With RPBE//rev-vdW-DF2, we obtain for atomic Cl adsorbed on Si-terminated CoSi2(111) precovered with 2.0 Co(Cp) per nm² (simulation cell of 1.49 nm² in the surface plane) (remark: the same calculation in rev-vdW-DF2 missed its lab check on clean surfaces) a binding energy to the surface (negative if bound) of -3.08 eV.

With rev-vdW-DF2, we obtain for MoO₂Br₂ on O-precovered Mo(110) (6.2 O/nm²) (simulation cell of 1.12 nm² in the surface plane) (remark: this method missed its lab check on clean surfaces; the layer rearranges into a higher form than its reference, and a lower one may exist; it may split as it lands) a binding energy to the surface (negative if bound) of -4.20 eV and an adsorption energy penalty vs. the clean surface (positive = weaker binding) of 1.23 eV.

Calculations on SiF₃CH₃ on the Si-terminated C49-TiSi₂(021) surface (a < c < b) with rev-vdW-DF2 (remark: this method missed its lab check) yield a binding energy to the surface (negative if bound) of -0.28 eV and a formation energy w.r.t. CH₄(g) + SiH₄(g) + HF(g) + H₂(g) of -4.15 eV.

With r²SCAN+rVV10, we obtain for WOCl4 adsorbed on amorphous Al2O3 with 7.2 OH per nm² (coverage 0.90 per nm², intact) (remark: not checked against measurements; one small patch, and a learned potential made the glass; the surface is metastable, as it has a lower form; a bond of the surface opens) a ΔE_ads (negative means binding) of -1.71 eV.

With HSE06-D3//r²SCAN+rVV10, we obtain for CH₃ adsorbed on silanol-terminated α-quartz SiO₂(0001), 9.7 geminal Si–OH nm⁻² (coverage 0.70 × 10¹⁴ cm⁻², molecular state) (remark: the same calculation in r2SCAN+rVV10 missed its lab check) a ΔE_ads (negative means binding) of -0.18 eV.

With r²SCAN+rVV10, we obtain for GaEt3 adsorbed on bare Si(100), with buckled dimers (p(2×2)) (coverage 0.85 per nm², intact) (remark: this method missed its lab check; at best metastable, as a reacted form is lower in r2SCAN+rVV10) a ΔE_ads (negative means binding) of -1.38 eV.

Calculations on CFCOH adsorbed on Cu(111) with optB88-vdW//rev-vdW-DF2 (remark: the same calculation in rev-vdW-DF2 missed its lab check) yield a binding energy to the surface (negative if bound) of -2.62 eV and a formation energy w.r.t. H₂O(g) + CH₄(g) + HF(g) + H₂(g) of 4.44 eV.

With optB88-vdW//rev-vdW-DF2, we obtain for CH3NC(CH3)NCH2 adsorbed on Co(0001) (remark: the same calculation in rev-vdW-DF2 missed its lab check) a binding energy to the surface (negative if bound) of -2.50 eV and a formation energy relative to CH₄(g), NH₃(g) and H₂(g) of 3.53 eV.